PW91 predicts that Si₂GeC in P-4m2 has a density of states within about 0.4 eV of the Fermi level of 0.178 states/eV per atom. DFT (PBE) gives the neutral Zr self-interstitial in zirconium tungsten nitride (ZrWN₂) in P-6m2 (32-atom simulation cell) a density of states within about 0.4 eV of the Fermi level of 0.395 states/eV per atom. revTPSS predicts that titanium ruthenium oxide (TiRuO₄) in P-42₁m has a density of states within about 0.4 eV of the Fermi level of 0.503 states/eV per atom. DFT (PBEsol) predicts that a Nb-on-Zr substitution in hafnium zirconium nitride (Hf₃Zr₂N₅) in C2/m (1/6 substitution) has a density of states within about 0.4 eV of the Fermi level of 0.325 states/eV per atom. DFT-LDA predicts that Sb substituting for Ge (site 2 of 3) in Ge7Si in R3 (7.14% Sb) has a density of states within about 0.4 eV of the Fermi level of 0.306 states/eV per atom. r2SCAN meta-GGA predicts that the Sn-Bi compound SnBi in Imm2 (at a (100) biaxial strain of +2.4%) has a density of states within about 0.4 eV of the Fermi level of 0.496 states/eV per atom. DFT (PBE) predicts that a neutral missing Ti atom (site 3 of 3) in hafnium titanium silicide (HfTi₃Si₄) in Pm (32-atom simulation cell) has a density of states within about 0.4 eV of the Fermi level of 0.446 states/eV per atom. DFT (PBE) predicts that an Ag-on-Pd substitution in cubic Laves phase SrPd₂ (1/16 substitution) has a density of states within about 0.4 eV of the Fermi level of 0.440 states/eV per atom.